orthorhombic Gd₂Ir₃Ge₅ (Ibam); r2SCAN; 5d orbital population per Gd atom (occupied states): 2.2; occupied Gd 5d band centre relative to EF: -3.00 eV; 4f orbital population per Gd atom (occupied states): 7.1; occupied Gd 4f band centre relative to EF: -5.50 eV; 5d orbital population per Ir atom (occupied states): 8.1; occupied Ir 5d band centre relative to EF: -3.32 eV
rhombohedral Li₄Y₃BiS₈ (R3̄m); r2SCAN; 4d orbital population per Y atom (occupied states): 1.8; 6s orbital population per Bi atom (occupied states): 2.0; bismuth 6s band centre (filled states only, valence band top at zero): -9.46 eV; 6p orbital population per Bi atom (occupied states): 2.1; 3p orbital population per S atom (occupied states): 4.9; sulfur 3p band centre (filled states only, valence band top at zero): -2.00 eV
cubic ordered Sr₀.₇₅Ca₀.₂₅O (Pm3̄m); r2SCAN; 2p orbital population per O atom (occupied states): 5.4; oxygen 2p band centre (filled states only, valence band top at zero): -0.87 eV
tetragonal Ni₅Zn₂Ge (I4/mmm); r2SCAN; 3d orbital population per Ni atom (occupied states): 9.0; occupied Ni 3d band centre relative to EF: -1.90 eV; 3d orbital population per Zn atom (occupied states): 10; occupied Zn 3d band centre relative to EF: -7.57 eV; 4s orbital population per Ge atom (occupied states): 1.5; occupied Ge 4s band centre relative to EF: -9.99 eV
tetragonal Y₂MnPt₄Al₃ (P4̄m2); r2SCAN; 3p orbital population per Al atom (occupied states): 2.3; occupied Al 3p band centre relative to EF: -3.52 eV
Tl6MoO12 (R-3); r2SCAN; 2p orbital population per O atom (occupied states): 4.9; oxygen 2p band centre (filled states only, valence band top at zero): -2.07 eV
BaPt2Sn (Pnma); r2SCAN; 5p orbital population per Sn atom (occupied states): 2.7; occupied Sn 5p band centre relative to EF: -3.68 eV
monoclinic BaCoP (P2₁/c); r2SCAN; 5p orbital population per Ba atom (occupied states): 6.0; barium 5p band centre (filled states only, valence band top at zero): -14.07 eV; 3d orbital population per Co atom (occupied states): 8.0; cobalt 3d band centre (filled states only, valence band top at zero): -1.97 eV; 3p orbital population per P atom (occupied states): 4.3; phosphorus 3p band centre (filled states only, valence band top at zero): -3.60 eV
hexagonal Hf₆BBi₂ (P6̄2m); r2SCAN; 6p orbital population per Bi atom (occupied states): 3.5; occupied Bi 6p band centre relative to EF: -4.08 eV
trigonal La₂NiPt₃In₂ (P3m1); r2SCAN; 5d orbital population per La atom (occupied states): 2.1; occupied La 5d band centre relative to EF: -2.75 eV; 4f orbital population per La atom (occupied states): 0.2; occupied La 4f band centre relative to EF: -2.21 eV; 3d orbital population per Ni atom (occupied states): 8.9; occupied Ni 3d band centre relative to EF: -1.39 eV
NiRuRhPt (I-4m2); r2SCAN; 3d orbital population per Ni atom (occupied states): 8.7; occupied Ni 3d band centre relative to EF: -1.89 eV; 4d orbital population per Ru atom (occupied states): 7.2; occupied Ru 4d band centre relative to EF: -2.98 eV; 4d orbital population per Rh atom (occupied states): 8.2; occupied Rh 4d band centre relative to EF: -3.15 eV
Cs3AuBr (Ama2); r²SCAN+rVV10; 5p orbital population per Cs atom (occupied states): 6.0; occupied Cs 5p band centre relative to EF: -10.85 eV; 5d orbital population per Au atom (occupied states): 10; occupied Au 5d band centre relative to EF: -4.34 eV; 4p orbital population per Br atom (occupied states): 5.8; occupied Br 4p band centre relative to EF: -4.79 eV
tetragonal La₃Ga₄Cl (I4/mcm); r2SCAN; 4p orbital population per Ga atom (occupied states): 2.1; occupied Ga 4p band centre relative to EF: -2.29 eV; 3p orbital population per Cl atom (occupied states): 5.1; occupied Cl 3p band centre relative to EF: -6.89 eV
CoMnIO6 (P-31c); r²SCAN+U; 3d orbital population per Co atom (occupied states): 7.1; cobalt 3d band centre (filled states only, valence band top at zero): -2.46 eV; 3d orbital population per Mn atom (occupied states): 5.1; manganese 3d band centre (filled states only, valence band top at zero): -1.89 eV; 5p orbital population per I atom (occupied states): 1.4; iodine 5p band centre (filled states only, valence band top at zero): -7.11 eV
monoclinic BaLaCdTaO₆ (Cm); r2SCAN; 4d orbital population per Cd atom (occupied states): 9.9; cadmium 4d band centre (filled states only, valence band top at zero): -6.38 eV; 5d orbital population per Ta atom (occupied states): 2.4; tantalum 5d band centre (filled states only, valence band top at zero): -3.37 eV; 2p orbital population per O atom (occupied states): 5.0; oxygen 2p band centre (filled states only, valence band top at zero): -1.95 eV
triclinic PdAu₂F₆ (P1̄); r²SCAN+rVV10; 4d orbital population per Pd atom (occupied states): 8.4; palladium 4d band centre (filled states only, valence band top at zero): -1.47 eV; 5d orbital population per Au atom (occupied states): 9.0; gold 5d band centre (filled states only, valence band top at zero): -3.33 eV; 2p orbital population per F atom (occupied states): 5.6; fluorine 2p band centre (filled states only, valence band top at zero): -4.53 eV